When MgZnSeTe (space group R3m) is calculated with SevenNet-l3i5 (machine-learned potential), the bulk modulus is 44 GPa.